formula	symmetry	system	method	result
HfZr5Zn4	P4/mmm	-	DFT (r2SCAN)	D(EF) with spin-orbit interaction 0.57 per eV per atom; cohesion energy calculated with SO coupling 4.23 eV per atom
LiCaPb	P-6m2	-	DFT (r2SCAN)	mean Bader atomic volume of lithium 4.2 Å3; mean Bader atomic volume of calcium 16.3 Å3; mean Bader atomic volume of lead 56.9 Å3
LaIrInGa4	P4/mmm	193Ir Mössbauer spectrum	DFT (r2SCAN)	Ir Mössbauer isomer shift with respect to iridium metal -0.20 mm/s
Ba3YScS6	R-3c	-	r²SCAN+rVV10	B/G 1.64; speed of sound (longitudinal) 4.89 km s⁻¹; S-wave velocity VS 2.84 km s⁻¹; average speed of sound 3.15 km s⁻¹; θ_Debye 315 K; minimum lattice contribution to the thermal conductivity 0.66 W/mK
Ag2TiSiO5	P4/nmm	-	DFT (r2SCAN)	zz component of the Si electric-field-gradient tensor in its principal axis system 0.96 ×10²¹ V/m²; ηQ(Si) 0.00
Rb3Gd(BO3)2	P-3m1	-	DFT (r2SCAN)	linear pressure coefficient of Eg 144 meV/GPa; theoretical band gap volume deformation potential -6.03 eV; theoretical direct band gap deformation potential ∂Eg,dir/∂ln V -6.03 eV; logarithmic derivative of the magnetic moment with respect to volume 0.01; bulk modulus 41.8 GPa
In2Ga3Sn	C2/c	-	DFT (r2SCAN)	real dielectric function ε1(633 nm) -41; imaginary relative permittivity (2nk) at 633 nm 24
TlEuW2O8	C2/c	-	DFT (r2SCAN)	300 K effective density of valence-band states NV 6e+19 cm^-3; spacing between the uppermost valence band and the next one of like spin 0.03 eV; splitting between the highest spin-up and highest spin-down valence states 0.01 eV
Na3PaU2N6	C2/m	-	hybrid DFT (HSE06)	theoretical Eg 3.00 eV
Mn5Ga3	Cmmm	-	DFT (r2SCAN)	mean Bader atomic volume of manganese 13.0 Å3; mean Bader atomic volume of gallium 16.0 Å3
weberite-type Ag2MgCrF7	-	-	r²SCAN+U shifted to the HSE06 gap	na(589 nm) 1.60; refractive index along the b axis at 589 nm 1.60; refractive index along the c axis at 589 nm 1.61
NiRhCuGe	F-43m	-	DFT (r2SCAN)	unscreened Drude plasma frequency ħω_p 5.68 eV; lowest-energy plasmon 16.18 eV; −ε1/ε2 at 633 nm 0.26; αs (opaque sample) 41 %; luminous transmittance of a 10 nm thick film 34 %; mean interband ε″ (800–2500 nm) 23
Sr2Au4GaSi3	P-4m2	-	DFT (r2SCAN)	unscreened Drude plasma frequency ħω_p 5.54 eV; lowest unscreened intraband plasma energy over electric-field directions 5.12 eV; lowest-energy plasmon 13.25 eV; −ε1/ε2 at 633 nm 0.26; αs (opaque sample) 37 %; luminous transmittance of a 10 nm thick film 30 %
RbLiPbS2	C2/m	-	r²SCAN+rVV10	per-atom electron population of the occupied Rb(4p) states 6.0; occupied Rb 4p band center relative to the valence band maximum -10.59 eV; per-atom electron population of the occupied Pb(6s) states 1.8; occupied Pb 6s band center relative to the valence band maximum -6.91 eV; per-atom electron population of the occupied Pb(6p) states 1.8; per-atom electron population of the occupied S(3p) states 5.0
C6H4N2O	P21/c	-	r²SCAN+rVV10 shifted to the HSE06 gap	refractive index for 589 nm light polarised at an angle of 37° to the a-axis 1.60; refractive index along the b axis at 589 nm 2.22; 589 nm refractive index for polarization 36° off the c-axis 2.30
Mg3Al	Imm2	-	DFT (r2SCAN)	CIE L* 95; CIELAB a* 0.00; color parameter b* 0.00; CIELAB chroma 0.00